{"formula": "Ru(CH₂CHCHCH₂)(CO)₂ on the (0001) surface of ruthenium", "xc": "r²SCAN+rVV10//rev-vdW-DF2", "remark": "the same calculation in rev-vdW-DF2 missed its lab check", "ΔE_form (ref. Ru(s), CH₄(g), H₂O(g), H₂(g)) [eV]": 5.99}
{"formula": "NH₂NH on Mo(110) with 12.5 preadsorbed NH per nm²", "case": "1.12 nm² cell", "xc": "optB88-vdW//rev-vdW-DF2", "remark": "the same calculation in rev-vdW-DF2 missed its lab check on clean surfaces", "E_f (vs. NH₃(g), H₂(g)) [eV]": 1.00, "ΔE_ads relative to the clean surface (positive = weaker adsorption) [eV]": 1.40}
{"formula": "amorphous gallium zinc oxide (Ga:Zn = 5:1 in atomic ratio) with interstitial chlorine", "case": "at a site where it rests at charge -1 as a chloride ion, with Cl bonded to Zn at 2.26 Å, Ga at 2.49 Å, Zn at 2.76 Å, Fermi level at the conduction band minimum, against ½Cl2", "xc": "HSE06 (relaxed in HSE06)", "remark": "a learned potential made the glass; not checked against measurements; one site in one model", "formation energy of the defect in the -1 charge state [eV]": -1.13}
{"formula": "CH₃CC/RhSi(011) (MnP-type, Si-terminated, axes b < a < c)", "xc": "optB88-vdW//rev-vdW-DF2", "remark": "the same calculation in rev-vdW-DF2 missed its lab check", "E_f (vs. CH₄(g), H₂(g)) [eV]": 3.66}